First-principles data

[r²SCAN] amorphous Ga-Zn-O with Ga:Zn = 5:1, Ga atom (with a share of the trapped electrons; neighbours O at 1.84, 1.92 and 1.98 Å; nearest metal Ga at 2.40 Å; 1.66 Å from the defect) at an O vacancy holding one H (charge -1; as H on metal; the missing O was bonded to 3 Ga; nearest metals Ga at 1.6 Å, Ga at 1.7 Å, Ga at 2.1 Å, Ga at 3.2 Å and Ga at 3.6 Å) (remark: not checked against measurements; a learned potential made the glass; metals trap two of the electrons; without the cell's charged background, about 0.2 eV higher per unit of positive charge; with the core hole its sign may differ): initial-state contribution to the Ga 1s binding energy shift from the average over Ga atoms in the defect-free film = 0.16 eV, Ga 1s binding energy shift in the initial-state approximation, relative to the same atom without the defect = -0.09 eV
[r²SCAN] amorphous Ga-Zn-O with Ga:Zn = 1:1, Ga atom (bonded to 4 O; 3.85 Å from the defect) at interstitial H (charge +1; as a hydroxyl; nearest metals Zn at 2.5 Å, Ga at 2.5 Å, Ga at 2.5 Å, Ga at 2.6 Å and Zn at 2.8 Å) (remark: not checked against measurements; a learned potential made the glass; includes a lasting rearrangement of the glass; without the cell's charged background, about 0.2 eV higher per unit of positive charge; with the core hole its sign may differ): initial-state contribution to the Ga 1s binding energy shift from the average over Ga atoms in the defect-free film = -0.02 eV, Ga 1s binding energy shift in the initial-state approximation, relative to the same atom without the defect = -0.01 eV
[r²SCAN] non-crystalline In–Ga–Zn oxide with [In]:[Ga]:[Zn] = 1:2:1, Ga atom (bonded to 5 O; 2.92 Å from the defect) at an O vacancy with one H 2.3 Å away (charge -1; as H on metal; the missing O was bonded to 1 In, 2 Ga and 1 Zn; the metals nearest to the vacant site are Ga at 1.6 Å, In at 1.7 Å, Ga at 2.5 Å, Zn at 2.6 Å and In at 3.7 Å) (remark: not checked against measurements; a learned potential made the glass; metals trap two of the electrons, and in HSE06 such forms are almost never as stable as charge +1; without the cell's charged background, about 0.2 eV higher per unit of positive charge; with the core hole its sign may differ): initial-state contribution to the Ga 1s binding energy shift from the average over Ga atoms in the defect-free film = -0.24 eV, Ga 1s binding energy shift in the initial-state approximation, relative to the same atom without the defect = -0.09 eV
[r²SCAN] non-crystalline In–Ga–Zn oxide with [In]:[Ga]:[Zn] = 2:3:1, Ga atom (bonded to 4 O; 3.89 Å from the defect) at an O vacancy holding one H (charge +1; as H on metal; the missing O was bonded to 2 In and 1 Ga; nearest metals Ga at 1.9 Å, In at 1.9 Å, In at 2.5 Å, Ga at 2.9 Å and Zn at 3.0 Å) (remark: not checked against measurements; a learned potential made the glass; without the cell's charged background, about 0.2 eV higher per unit of positive charge; with the core hole its sign may differ): initial-state contribution to the Ga 1s binding energy shift from the average over Ga atoms in the defect-free film = -0.52 eV, Ga 1s binding energy shift in the initial-state approximation, relative to the same atom without the defect = -0.01 eV
[r²SCAN] non-crystalline In–Ga–Zn oxide with [In]:[Ga]:[Zn] = 1:1:2, Ga atom (bonded to 4 O; 3.81 Å from the defect) at an O vacancy holding one H (charge -1; as H on metal; the missing O was bonded to 1 In, 1 Ga and 2 Zn; nearest metals In at 1.7 Å, Zn at 2.1 Å, Zn at 2.2 Å, Ga at 2.6 Å and Ga at 3.5 Å) (remark: not checked against measurements; a learned potential made the glass; metals trap two of the electrons, and in HSE06 such forms are almost never as stable as charge +1; without the cell's charged background, about 0.2 eV higher per unit of positive charge; with the core hole its sign may differ): initial-state contribution to the Ga 1s binding energy shift from the average over Ga atoms in the defect-free film = -0.34 eV, Ga 1s binding energy shift in the initial-state approximation, relative to the same atom without the defect = -0.03 eV
[r²SCAN] amorphous In-Ga-O with In:Ga = 1:5, Ga atom (bonded to 5 O; 3.54 Å from the defect) at an O vacancy (charge +2; the missing O was bonded to 1 In and 2 Ga; nearest metals Ga at 2.1 Å, In at 2.3 Å, Ga at 3.1 Å, Ga at 3.5 Å and In at 3.6 Å) (remark: not checked against measurements; a learned potential made the glass; without the cell's charged background, about 0.2 eV higher per unit of positive charge; with the core hole its sign may differ): initial-state contribution to the Ga 1s binding energy shift from the average over Ga atoms in the defect-free film = 0.06 eV, Ga 1s binding energy shift in the initial-state approximation, relative to the same atom without the defect = 0.10 eV
[r²SCAN] amorphous Ga-Zn-O with Ga:Zn = 1:2, Ga atom (bonded to 4 O; 3.79 Å from the defect) at an O vacancy with one H 4.0 Å away (charge -1; as H on metal; the missing O was bonded to 1 Ga and 2 Zn; the metals nearest to the vacant site are Zn at 1.4 Å, Zn at 1.7 Å, Ga at 2.1 Å, Ga at 3.1 Å and Zn at 3.2 Å) (remark: not checked against measurements; a learned potential made the glass; metals trap two of the electrons, and in HSE06 such forms are almost never as stable as charge +1; without the cell's charged background, about 0.2 eV higher per unit of positive charge; with the core hole its sign may differ): initial-state contribution to the Ga 1s binding energy shift from the average over Ga atoms in the defect-free film = -0.20 eV, Ga 1s binding energy shift in the initial-state approximation, relative to the same atom without the defect = 0.07 eV
[r²SCAN] non-crystalline In–Ga–Zn oxide with [In]:[Ga]:[Zn] = 1:4:1, Ga atom (bonded to 4 O; to 5 O without the defect; 2.19 Å from the defect) at an O vacancy holding two H (charge +2; as one H on metal and a hydroxyl; the missing O was bonded to 2 Ga and 1 Zn; nearest metals Ga at 1.9 Å, Ga at 2.2 Å, Zn at 2.6 Å, Ga at 3.0 Å and Ga at 3.6 Å) (remark: not checked against measurements; a learned potential made the glass; without the cell's charged background, about 0.2 eV higher per unit of positive charge; with the core hole its sign may differ): initial-state contribution to the Ga 1s binding energy shift from the average over Ga atoms in the defect-free film = 0.62 eV, Ga 1s binding energy shift in the initial-state approximation, relative to the same atom without the defect = 0.49 eV
[r²SCAN] amorphous Ga-Zn-O with Ga:Zn = 2:1, Ga atom (bonded to 5 O; to 4 O without the defect; 3.47 Å from the defect) at interstitial H (charge -1; as a hydroxyl; nearest metals Zn at 2.4 Å, Ga at 2.4 Å, Ga at 2.4 Å, Zn at 2.5 Å and Ga at 2.6 Å) (remark: not checked against measurements; a learned potential made the glass; metals trap two of the electrons; includes a lasting rearrangement of the glass; without the cell's charged background, about 0.2 eV higher per unit of positive charge; with the core hole its sign may differ): initial-state contribution to the Ga 1s binding energy shift from the average over Ga atoms in the defect-free film = -0.26 eV, Ga 1s binding energy shift in the initial-state approximation, relative to the same atom without the defect = -0.39 eV
[r²SCAN] amorphous In-Ga-Zn oxide (In:Ga:Zn = 3:2:1), Ga atom (bonded to 5 O; 3.81 Å from the defect) at interstitial H (charge -1; as H on metal; nearest metals Zn at 1.7 Å, In at 1.8 Å, In at 2.6 Å, In at 3.3 Å and Ga at 3.7 Å) (remark: not checked against measurements; a learned potential made the glass; usually not the lowest form at this charge; without the cell's charged background, about 0.2 eV higher per unit of positive charge; with the core hole its sign may differ): initial-state contribution to the Ga 1s binding energy shift from the average over Ga atoms in the defect-free film = -0.30 eV, Ga 1s binding energy shift in the initial-state approximation, relative to the same atom without the defect = 0.00 eV
[r²SCAN] non-crystalline In–Ga–Zn oxide with [In]:[Ga]:[Zn] = 2:1:3, Ga atom (bonded to 5 O; to 4 O without the defect; 2.38 Å from the defect) at an O vacancy (charge +2; the missing O was bonded to 1 Ga and 2 Zn; nearest metals Zn at 2.0 Å, Ga at 2.4 Å, Zn at 2.7 Å, Zn at 2.8 Å and Ga at 3.3 Å) (remark: not checked against measurements; a learned potential made the glass; includes a lasting rearrangement of the glass; without the cell's charged background, about 0.2 eV higher per unit of positive charge; with the core hole its sign may differ): initial-state contribution to the Ga 1s binding energy shift from the average over Ga atoms in the defect-free film = 0.62 eV, Ga 1s binding energy shift in the initial-state approximation, relative to the same atom without the defect = 0.78 eV
[r²SCAN] amorphous InGaZnO4 (cooled at 3 K/ps), Ga atom (bonded to 4 O; 2.44 Å from the defect) at interstitial H (charge -1; as a hydroxyl; nearest metals Ga at 2.4 Å, Ga at 2.4 Å, Zn at 2.6 Å, Ga at 3.2 Å and Ga at 3.3 Å) (remark: not checked against measurements; a learned potential made the glass; it may ionize in a larger cell; metals trap two of the electrons, and in HSE06 such forms are almost never as stable as charge +1; without the cell's charged background, about 0.2 eV higher per unit of positive charge; with the core hole its sign may differ): initial-state contribution to the Ga 1s binding energy shift from the average over Ga atoms in the defect-free film = 0.49 eV, Ga 1s binding energy shift in the initial-state approximation, relative to the same atom without the defect = 0.39 eV